formula	symmetry	system	theory	remark	result	experimental value
fergusonite lutetium niobate	-	Ce atom occupying a Lu lattice site	r2SCAN with HSE06 band edges	further charges may be stable	number of unpaired electrons (q = +1) 0.00; number of unpaired electrons (q = 0) 1	-
SiO₂ (silica)	I4̄2d, No. 122	(110) surface plane, O-terminated, with Si beneath, from the bulk band edges	hybrid DFT (HSE06)	-	ionization potential 11.15 eV	SiO2 (amorphous): ionisation energy 9.4 eV
(100) Sc₃AuO₆ surface	P1̄, No. 2	O-terminated, with Sc beneath	DFT (r2SCAN)	-	direction-averaged surface stress (tensile positive) -0.3 N/m	-
wurtzite gallium nitride	-	Be atom occupying a Ga lattice site	DD-RSH-CAM	-	spectral width of the emission at T = 300 K (e⁻ capture, initial q = 0) 0.66 eV	-
InPbBr₃	P2₁/m, No. 11	-	r2SCAN+rVV10	-	volume per atom 35.2 Å³ per atom	-
(112) defect chalcopyrite cadmium gallium selenide surface	-	Se-terminated, with 0.5 Se (out of 2 Se) and Se beneath, from the bulk band edges	r2SCAN+rVV10	-	electron affinity χ 4.76 eV	-
(110) clinopyroxene MnCaSi₂O₆ surface	-	O-terminated, with Mn beneath	r2SCAN+U	-	surface energy 0.86 J/m2	-
(110) AuPd₂Ca₅ surface	I4/mcm, No. 140	terminated by half a layer of Ca₄Pd₂, with Pd beneath	DFT (r2SCAN)	-	direction-averaged surface stress (tensile positive) 0.5 N/m	-
wurtzite zinc oxide	P6₃mc, No. 186	Mg atom occupying a Zn lattice site, in the growth regime where the defect forms most readily	r2SCAN with HSE06 band edges	-	formation energy (EF = Eg/2) 0.10 eV	-
KSb	P2₁/c, No. 14	C atom occupying a Sb lattice site, reduced coordinates (0.32, 0.6, 0.29), position 4e	r2SCAN+rVV10 with HSE06 band edges	-	emission FWHM at 300 K for hole capture in charge state -1 0.30 eV	-
CuAu-type GaInAs₂	-	complex formed by a Si atom occupying a Ga lattice site and a Si atom occupying a Ga lattice site, atomically ordered alloy	hybrid DFT (HSE06)	Si_Ga–Si_Ga(+2) can rearrange into a lower defect; shallow levels aren't counted	charge state with the lowest formation energy at every EF in the gap 2 e	-
LaSbS₂Br₂	P2₁/c, No. 14	Eu atom occupying a La lattice site, reduced coordinates (0.38, 0.62, 0.26), position 4e	r2SCAN+rVV10 with HSE06 band edges	-	number of unpaired electrons (q = 0) 6; number of unpaired electrons (q = -1) 7	-
(111̄) CsSbO₂ surface	C2/c, No. 15	O-terminated, with Sb beneath	DFT (r2SCAN)	-	outward relaxation of surface O atoms relative to the slab center -0.51 Å	-
(011) UPt₃Rb₂S₆ surface	Fmmm, No. 69	terminated by 2 S, with RbS beneath	DFT (r2SCAN)	-	onset of empty surface states below the bulk CB edge 0.23 eV; direction-averaged surface stress (tensile positive) 0.1 N/m	-
V₃Se₄	C2/m, No. 12	dilute Si impurity	DFT (r2SCAN)	it replaces V	solution energy E_sol at solute saturation 0.81 eV; relaxation volume ΔV_rel 4.3 Å³ per solute atom	-
MgZnSe2	Pna21	Zn vacancy	r2SCAN+rVV10 with HSE06 band edges	further charges may be stable	(−/2−) defect level above the top of the valence band 1.54 eV; (−/2−) defect level below the bottom of the conduction band 1.58 eV	-